Simulation summary

non-crystalline SiO2 with 4.1 surface OH groups per square nanometer, reaction O-H* + SiMe3Cl → O-SiMe3* + HCl (SiMe3Cl = chlorotrimethylsilane), simulation cell cross-section 1.45 nm² | r2SCAN+rVV10 (remark: one patch of a glass that a learned potential made; the slab has a lower form) | Bader charge of the reacting Si atom at the transition state: 2.90 e | Bader charge of the reacting Cl atom at the transition state: -0.73 e
β-Si3N4(0001) passivated by 6.0 NH2 and 6.0 NH per nm², etch step (*N)2(*NH)Si(NH2) + SF4(g) → (*N)2(*NH)SiF + SF3(NH2)(g) (SF4 replacing NH2), 1.50 nm^2 surface supercell | r2SCAN+rVV10 | Bader charge of the reacting Si atom at the transition state: 3.22 e | Bader charge of the reacting N atom at the transition state: -1.40 e | Bader charge of the reacting S atom at the transition state: 2.21 e | Bader charge of the reacting F atom at the transition state: -0.78 e